Simulation summary

## Au atom inserted into amorphous Ta40W35Si25, optimized from starting points in the largest free-volume pockets, avg. over sites
r2SCAN results
remark: a learned potential made the glass
net Bader charge on Au in the relaxed resting position: -1.51 e
Au Bader volume at the local minimum: 20.2 Å^3
Au magnetic moment at the energy minimum: 0 μB
nearest-neighbor distance of Au in the relaxed structure: 2.40 angstrom

## shorted Hf0.5Zr0.5O2-based FeCAP (Pca21 phase, (111) orientation) with Pt(111) electrodes, 6 cation planes thick, ordered alloy, fcc Pt strained to fit the film, abrupt single-domain model, polarization counted from cubic fluorite, with 1/2 O removed for each outermost cation at its top interface, at the bottom electrode
PBEsol with a finer k-mesh on r2SCAN+rVV10 geometries results
remark: the same calculation in r2SCAN+rVV10 missed its lab check; an electrode reconstructed; includes any change in the interface's bonding
electron barrier change ΔΦn upon polarization switching (away from the electrode minus toward it): 0.03 eV

## C in Fd-3m, complex formed by a substitutional beryllium impurity and a substitutional magnesium impurity (BeC–MgC), charge -1, spin 1/2, about Cs symmetry, nucleus: C with 4 C at 1.53 to 1.55 Å, 2.37 Å from the atom with the most spin
HSE06 results
¹³C hyperfine tensor eigenvalue with the smallest absolute value: 21.3 MHz
¹³C hyperfine tensor eigenvalue with the second-largest absolute value: 21.7 MHz
¹³C hyperfine principal value Azz (largest in magnitude): 34.4 MHz
core-polarization contribution to the ¹³C isotropic hyperfine coupling constant: -4.17 MHz

## reaction Ti(N(CH3)2)3(Cp)* → Ti(cyclo[CCHCHCHCH])(N(CH3)2)3* + H* on Si-terminated C54-TiSi2(111) precovered with 13.2 H per nm², slab area 1.82 × 10⁻¹⁴ cm² per cell
r2SCAN+rVV10//rev-vdW-DF2 results
remark: the same calculation in rev-vdW-DF2 missed its lab check on clean surfaces' barriers; the layer has a lower arrangement that the search missed; the surface itself rearranges; counts from the reactant's rearranged layer; the top may be too high, as its layer is in a higher form than the reactant's; the search may have missed a lower arrangement of the layer; may include a further rebuilding of the surface
transition-state level on the energy profile, with the gas-phase reactant as zero: 0.37 eV

## bilayer of a-Al2O3 on top of a-In3GaZn2O8, added N atom (bonded to 1 O at 1.47 Å and 3 In at 2.17 to 2.19 Å; 7.0 Å into the amorphous In3GaZn2O8 from the interface) at an O vacancy with added N (charge +1; 7.0 Å into the amorphous In3GaZn2O8 from the interface) in a stack
PBEsol ΔSCF on HSE06 geometries results
remark: atoms' shifts narrowly missed their lab check; one small model of the interface; includes a wider rearrangement of the stack
N 1s peak position (binding energy, amorphous In3GaZn2O8 VBM at zero, calibrated to one experimental peak): 396.88 eV

## pre-reaction complex of the gas-phase ligand exchange GeH3Cl + AlH3 → GeH4 + AlH2Cl, spin singlet
PW6B95-D3(BJ)//ωB97X-D3(BJ) results
remark: not checked against measurements
298 K enthalpy referenced to the isolated reactants: -43.8 kJ mol⁻¹

## bare Co(0001), C atom (bonded to 2 H, C and Ga; C-C 1.52 Å, C-Ga 2.00 Å) of intact adsorbed GaEt3, coverage 1.19 per nm²
r2SCAN ΔSCF on r2SCAN+rVV10 geometries results
remark: its lab check passed, but had no case like this; at best metastable, as a reacted form is lower
C 1s BE (vs. EF, one-point calibration to experiment): 283.22 eV

## p(2×2)-O on Ru(0001) at a quarter monolayer in hcp hollows, band of the C-C stretch of CH bonded to two C and Pt (mixed with the bend of CH bonded to two C and Pt; C-C stretch of CH3 bonded to C; the highest in wavenumber of 3 such; one mode per cell) at the reacting site after the step Pt(MeCp)Me3 → Pt(MeCp)Me2* + Me*, computational cell 1.0 nm² in area
PBEsol results
remark: such values missed their lab check in r2SCAN+rVV10; the product may have lower forms
harmonic frequency: 1478 cm^-1

## beta-Ga2O3 in C2/m, oxygen-site bromine (BrO), O site, CN = 3 (Ga), d_avg = 1.91 Å, M = 1 μB (q = +2), 0 μB (q = +1)
HISS results
remark: one charge is never the lowest (negative U); the host also self-traps holes; such values missed their lab check
vertical valence-band-to-defect transition energy, initial charge +2: 2.26 eV

## Ti2AlN (titanium aluminum nitride) in P63/mmc, vacancy-mediated migration of zinc, substitutional on the Al site, paired with V_Al
r2SCAN results
remark: this method missed its lab check; diffusion in real samples may be far faster
activation energy of diffusion with equilibrium vacancies, referenced to bulk Al: 4.05 eV

## Ge(110), with one H on each top Ge atom, etch step (*Ge)(*GeH)2Ge• + NF3(g) → (*Ge)(*GeH)2GeF + NF2(g) (the dangling bond taking F from NF3), 1.36 nm² cell
r2SCAN+rVV10 results
interatomic distance between the newly bonded Ge and F atoms in the product: 1.78 angstrom

## cubic Sc2O3, complex formed by scandium-site aluminum and scandium-site zirconium (AlSc–ZrSc), ground-state configuration in each charge state
DD-r2SCAN results
remark: not checked against measurements
relaxation volume ΔV_rel of the +1 charge state, Fermi energy at the valence band edge: -6.8 Å^3
relaxation volume ΔV_rel of the +1 charge state, Fermi energy at the conduction band edge: -5.5 Å^3
lower bound over defect orientations of the formation energy change per unit tensile biaxial strain in the (001) plane, charge +1, Fermi level at VBM: 89 meV/%
(dE_f/dε_∥)_max over orientations, (001) biaxial strain, tension positive, q = +1, EF = E_VBM: 92 meV/%
minimum ∂E_form/∂ε over orientations, uniaxial tension along [110] with lateral relaxation, charge state +1, Fermi level at Ev: 26 meV/%
max. dE_f/dε over orientations (uniaxial stress ∥ [110], tensile ε > 0, q = +1, EF = E_VBM): 42 meV/%

## corundum (Al2O3), complex formed by aluminum-site calcium and aluminum-site germanium (CaAl–GeAl), charge +2, spin 1, about C1 symmetry, nucleus: Al with 6 O at 1.80 to 2.15 Å, 5.86 Å from the atom with the most spin
DD-PBE0 on HSE06 geometries results
²⁷Al nuclear quadrupole coupling constant (NQCC): -7.06 MHz
Voronoi atomic spin population ρ: -0.008 electrons

## bare (100) surface of ZrN, ordered monolayer of the amine C6H7N (R-NH2 → RNH2*, R = phenyl), 2-molecule cell, 3.82 molecules/nm²
optB88-vdW on rev-vdW-DF2 geometries results
remark: not checked against measurements
ΔE_rxn per molecule (vs uncoated surface + gas, negative if favourable): -1.40 eV

## α-cristobalite SiO2(101) with 4.9 single silanols per nm², C atom (in C10H16, which has no bond to the surface; bonded to 3 H and C; one of 5 alike) of reacted Sr(C5Me5)2 (split into C10H15Sr (on O) and C10H16 (with H from the slab, with no bond to the surface)), coverage 0.61 per nm²
PBEsol ΔSCF on r2SCAN+rVV10 geometries results
remark: not checked against measurements; other products may be lower
core-level C 1s binding-energy shift (relative to C bonded to 3 H and C in gaseous Sr(C5Me5)2): 0.11 eV

## ZrO2 with the monoclinic P21/c structure and dual cation substitution by Sc (6.25%) and W (3.12%), no applied stress, one SQS realization with cell contents Zr29Sc2WO64
r2SCAN results
remark: not checked against measurements
mean electronic dielectric constant: 4.90

## zinc-blende Si0.5Ge0.5 in F-43m, germanium divacancy (VGe–VGe), ordered-alloy cell, N↑ − N↓ equivalent to 0 μB with defect charge 0 and 1 μB with defect charge -1
HSE06 results
remark: the same atoms are lower as another defect; the spin is unsure; may be a broken-symmetry spin state; such values missed their lab check
PL band width W(0 K) for electron capture by the 0 state: 0.13 eV
emission bandwidth at 0 K for hole capture by a center of charge -1: 0.08 eV

## low-density amorphous structure of InGaZnO4 at 5.24 grams per cubic centimetre, O atom (neighbours Ga at 1.75 Å (which has 3 O), Zn at 1.98 Å (5 O), Zn at 2.01 Å (4 O); 3.06 Å from the defect) at an O vacancy (charge +2; the missing O was bonded to 2 Ga and 1 Zn; nearest metals Ga at 2.3 Å, Ga at 2.8 Å, Zn at 3.4 Å and In at 4.0 Å), broadened by 1 eV, energy scale aligned to the experimental peak of ZnO
LAK with a full core hole on r2SCAN geometries results
remark: such values missed their lab check; a learned potential made the glass
leading-edge position of the O K-edge XAS at σ_abs = 0.25 Mb: 529.96 eV
E_centroid (O K-edge XAS, 528–548 eV): 538.31 eV
1st peak energy in O K-XANES (of 3 peaks): 530.5 eV
O K-edge XAS peak position (peak 2 of 3): 534.0 eV
O K-edge XAS peak energy E_peak (3rd of 3): 538.9 eV

## monoclinic HfO2(-111) hydroxylated to 2.3 bridged and 2.3 terminal OH groups/nm², C atom (in C4H13N2OZr; bonded to 3 H and N; one of 4 alike) of the adsorbed product of the step O-Zr(NMe2)3* + H2O → O-Zr(NMe2)2(OH)* + HNMe2 (earlier: Zr(NMe2)4 binds at O-H and loses NMe2 as HNMe2), adsorption density 0.76 nm⁻²
HSE06 ΔSCF on r2SCAN+rVV10 geometries results
remark: its lab check passed, but had no case like this; the product may have lower forms
C 1s BE (vs. E_vac of the adsorbate-free surface, one-point calibration to experiment): 290.33 eV

## pristine W(110), surface W atom (bonded to H and 10 W; level with the adsorbate-free surface's top heavy atom; one of 2 alike) beside the adsorbed product of the step H2O → OH* + H* (H2O dissociates at a bond to H), adsorption density 0.88 nm⁻²
r2SCAN on r2SCAN+rVV10 geometries results
remark: the product may have lower forms
initial-state Bader charge of W (no core hole): 0.12 e
Q_Bader of W (final state, incl. core-hole charge): -0.46 e
range of initial-state W 4f7/2 core-level shifts among like atoms (max − min): 0.12 eV

## a-Ga-Zn-O (cation ratio Ga:Zn = 5:1), O atom (bonded to 3 Ga; 3.21 Å from the defect) at an O vacancy with one H 2.2 Å away (charge -1; as H on metal; the missing O was bonded to 2 Ga and 1 Zn; the metals nearest to the vacant site are Ga at 1.4 Å, Ga at 1.6 Å, Zn at 2.4 Å, Ga at 2.7 Å and Zn at 3.1 Å)
r2SCAN results
remark: such values missed their lab check; a learned potential made the glass; metals trap two of the electrons
C_Q(¹⁷O): 5.09 MHz
electric field gradient asymmetry parameter: 0.38

## gas-phase reaction TiBr(OMe)3 → Ti(OMe)3 + Br
a collision-limit estimate on ωB97M(2)//PBE0-D3(BJ) results
remark: not checked against measurements
log10 of the upper limit to the high-pressure-limit rate constant (s⁻¹) at 200 °C: -21.9
log10 of the upper limit to the high-pressure-limit rate constant (s⁻¹) at 300 °C: -15.0
log10 of the upper limit to the high-pressure-limit rate constant (s⁻¹) at 400 °C: -10.2

## acid dissociation [Mn(C2HO4)(H2O)4]⁺ ⇌ [Mn(C2O4)(H2O)4] + H⁺ in water, ligand, in any protonation state: oxalate
PBE0-D3(BJ)/SMD//B3LYP-D4 with 12 explicit outer waters results
remark: the same calculation in ωB97M-V/SMD missed its lab check; the method's mean absolute error on like measurements is 2.2 log units
acid ionization constant (pK_a) at 25 °C: -1.8

## Ta(CH2)(CH3)2Cl2 + NH3 abstraction channel of the gas-phase Ta(CH3)3Cl2 + NH2 reaction
ωB97M-V//ωB97X-D3(BJ) results
remark: this method missed its lab check on activation energies
enthalpy of activation at 298 K (doublet pathway, from separated reactants): 16.8 kJ mol⁻¹